First-principles data

formula  system  method  remark  result
Sc,H-codoped polar orthorhombic HfO2 (Pca2₁) with Sc on 3.12% of cation sites and H on 1.56% of anion sites  0 GPa, Hf31ScO63H quasirandom supercell, single configuration, single domain, 1-axis on the long axis, 3-axis on the polarization vector as defined from cubic fluorite  DFT-r2SCAN  not checked against measurements  C11 386 GPa; C22 411 GPa; C33 407 GPa; C23 132 GPa; C13 111 GPa; C12 146 GPa
wurtzite AlN with 6.25% Zn on the cation sublattice compensated by V_N on 2.08% of N sites  unstressed single-domain crystal, disorder represented by a single Al45Zn3N47 quasirandom cell  DFT-r2SCAN  not checked against measurements  C11 373 GPa; C12 133 GPa; C13 103 GPa; C33 351 GPa; C44 111 GPa
polar orthorhombic ZrO2 (space group 29) with cation-site Sc at 6.25% and compensating O vacancies on 1.56% of the O sublattice  (001)-oriented film, ε = -3% (biaxial), one Zr30Sc2O63 special quasirandom structure, monodomain, x1 along the long cell axis, x3 along P referenced to fluorite  r2SCAN+rVV10  not checked against measurements  C11 447 GPa; C22 383 GPa; C33 423 GPa; C23 161 GPa; C13 144 GPa; C12 220 GPa
wurtzite AlN with Ca on 4.17% of the cation sites and Zr on 4.17% of the cation sites  stress-free, one quasi-random Al44Ca2Zr2N48 cell, single domain  DFT (LDA)  not checked against measurements  C11 355 GPa; C12 145 GPa; C13 121 GPa; C33 313 GPa; C44 105 GPa
polar orthorhombic (Pca21) Hf0.5Zr0.5O2 with Ce on 25% of the cation sites  0 GPa, Hf12Zr12Ce8O64 quasirandom supercell, single configuration, single domain, 1-axis on the long axis, 3-axis on the polarization vector as defined from cubic fluorite  DFT-HSE06  not checked against measurements; the polar phase is strongly distorted  C11 307 GPa; C22 400 GPa; C33 398 GPa; C23 146 GPa; C13 108 GPa; C12 132 GPa
Ca/Si co-substituted wurtzite GaN with cation-site fractions of 8.33% Ca and 8.33% Si  unstressed single-domain crystal, disorder represented by a single Ga40Ca4Si4N48 quasirandom cell  DFT-PBEsol  not checked against measurements  C11 303 GPa; C12 120 GPa; C13 100 GPa; C33 324 GPa; C44 79 GPa
wurtzite AlN with 8.33% La on the cation sublattice  (0001) layer biaxially strained by -3%, one quasi-random Al44La4N48 structure, one polar domain  DFT (LDA)  not checked against measurements  C11 363 GPa; C12 178 GPa; C13 124 GPa; C33 389 GPa; C44 79 GPa
wurtzite AlN with 8.33% Ti on the cation sublattice and 8.33% C on the anion sublattice  unstressed single-domain crystal, disorder represented by a single Al44Ti4C4N44 quasirandom cell  r2SCAN+rVV10  not checked against measurements  C11 385 GPa; C12 144 GPa; C13 117 GPa; C33 331 GPa; C44 118 GPa
polar orthorhombic ZrO2 (space group 29) with cation-site Mg at 3.12% and compensating O vacancies on 1.56% of the O sublattice  (001)-oriented film, ε = -2% (biaxial), one Zr31MgO63 special quasirandom structure, monodomain, x1 along the long cell axis, x3 along P referenced to fluorite  DFT (LDA)  not checked against measurements  C11 430 GPa; C22 389 GPa; C33 412 GPa; C23 154 GPa; C13 148 GPa; C12 208 GPa
polar orthorhombic HfO2 (space group 29) with cation-site Ba at 3.12% and compensating O vacancies on 1.56% of the O sublattice  (001)-oriented film, ε = +2% (biaxial), one Hf31BaO63 special quasirandom structure, monodomain, x1 along the long cell axis, x3 along P referenced to fluorite  DFT (LDA)  not checked against measurements  C11 309 GPa; C22 359 GPa; C33 345 GPa; C23 110 GPa; C13 92 GPa; C12 99 GPa
polar orthorhombic (Pca21) ZrO2 with Mn on 6.25% of the cation sites and compensating vacancies on 3.12% of the O sites  stress-free, one quasi-random Zr30Mn2O62 cell, single domain, axis 1 the long one and 3 along the polarization as counted from fluorite  DFT-r2SCAN  not checked against measurements  C11 321 GPa; C22 355 GPa; C33 364 GPa; C23 123 GPa; C13 100 GPa; C12 125 GPa
La–Sc co-doped polar o-phase HfO2 (Pca2_1) with La on 6.25% and Sc on 6.25% of cation sites, compensated by vacancies on 3.12% of O sites  0 GPa, Hf28La2Sc2O62 quasirandom supercell, single configuration, single domain, 1-axis on the long axis, 3-axis on the polarization vector as defined from cubic fluorite  r2SCAN+rVV10  not checked against measurements  C11 359 GPa; C22 359 GPa; C33 367 GPa; C23 118 GPa; C13 108 GPa; C12 136 GPa
polar orthorhombic HfO2 (space group 29) with cation-site Ba at 9.38% and compensating O vacancies on 4.69% of the O sublattice  0 GPa, Hf29Ba3O61 quasirandom supercell, single configuration, single domain, 1-axis on the long axis, 3-axis on the polarization vector as defined from cubic fluorite  r2SCAN+rVV10  not checked against measurements; a more distorted form of the stress-free polar phase is lower  C11 323 GPa; C22 311 GPa; C33 308 GPa; C23 101 GPa; C13 99 GPa; C12 122 GPa
polar orthorhombic (Pca21) Hf0.5Zr0.5O2 with Si on 6.25% of the cation sites  stress-free, one quasi-random Hf15Zr15Si2O64 cell, single domain, axis 1 the long one and 3 along the polarization as counted from fluorite  DFT-r2SCAN  not checked against measurements  C11 255 GPa; C22 363 GPa; C33 365 GPa; C23 118 GPa; C13 64 GPa; C12 99 GPa
wurtzite Al0.75Sc0.25N with 8.33% Y on the cation sublattice  (0001) layer biaxially strained by 0%, one quasi-random Al32Sc12Y4N48 structure, one polar domain  r2SCAN+rVV10  not checked against measurements  C11 292 GPa; C12 149 GPa; C13 128 GPa; C33 224 GPa; C44 96 GPa
wurtzite Al0.67Sc0.33N with 16.7% Y on the cation sublattice  (0001) layer biaxially strained by +3%, one quasi-random Al24Sc16Y8N48 structure, one polar domain  r2SCAN+rVV10  not checked against measurements  C11 237 GPa; C12 136 GPa; C13 122 GPa; C33 135 GPa; C44 117 GPa